Calculated properties

| compound | space group | system | functional | result |
|---|---|---|---|---|
| Tl | P63/mmc | - | PET-OMAD-S (machine-learned potential) | lowest zone-centre optic mode frequency (negative when imaginary) 26.09 cm^-1 |
| SrHfSb2Te2 | P4mm | - | PBE | lowest zone-centre optic mode frequency (negative when imaginary) 44.40 cm^-1 |
| hcp indium | - | - | rev-vdW-DF2 | lowest zone-centre optic mode frequency (negative when imaginary) 47.52 cm^-1 |
| ZrTa2Ge3 | P-3m1 | - | MACE-MPA-0 (machine-learned potential) | lowest zone-centre optic mode frequency (negative when imaginary) 84.52 cm^-1 |
| aluminum nitride | - | -0.8% uniaxial strain along [0001] | PBE | lowest zone-centre optic mode frequency (negative when imaginary) 237.0 cm^-1 |
| SnGeO$_4$ | I-4m2 | +2.4% uniaxial strain along [001], other dimensions held | PBE | lowest zone-centre optic mode frequency (negative when imaginary) 125.8 cm^-1 |
| B2 ScAl | - | -1% biaxial strain in the (001) plane | optB88-vdW | lowest zone-centre optic mode frequency (negative when imaginary) 266.5 cm^-1 |
| CdZn$_2$ | P6/mmm | - | revPBE | lowest zone-centre optic mode frequency (negative when imaginary) 81.51 cm^-1 |
| YScAlN3 | P3m1 | +1.5% biaxial strain in the (0001) plane | PBE | lowest zone-centre optic mode frequency (negative when imaginary) 141.0 cm^-1 |
| SnHfO$_4$ | P-42$_1$m | - | PBE | lowest zone-centre optic mode frequency (negative when imaginary) 99.13 cm^-1; one-third of the trace of the high-frequency dielectric tensor 4.594; n$_∞$ (orientational average) 2.143; double refraction (n$_e$ − n$_o$) 0.127 |
| TlCu$_3$O$_2$ | R-3m | - | SevenNet-l3i5 (machine-learned potential) | lowest zone-centre optic mode frequency (negative when imaginary) 48.24 cm^-1 |
| α-lead(II) oxide | P4/nmm | -0.5% biaxial strain in the (001) plane | PET-OMat-S+D3(BJ) (machine-learned potential) | lowest zone-centre optic mode frequency (negative when imaginary) 81.11 cm^-1 |
| In$_3$GaSbP$_3$ | R3m | -1.5% biaxial strain in the (0001) plane, other dimensions held | PET-OMAD-S (machine-learned potential) | lowest zone-centre optic mode frequency (negative when imaginary) 45.82 cm^-1 |
| Ta$_2$NbSi$_6$ | C222 | - | PET-OMat-S (machine-learned potential) | lowest zone-centre optic mode frequency (negative when imaginary) 114.0 cm^-1 |
| 1T-tantalum diselenide | - | - | rev-vdW-DF2 | lowest zone-centre optic mode frequency (negative when imaginary) 147.5 cm^-1 |
| Ge$_7$Si | P3m1 | -2.25% uniaxial strain along [11-20] | r2SCAN | lowest zone-centre optic mode frequency (negative when imaginary) 52.70 cm^-1 |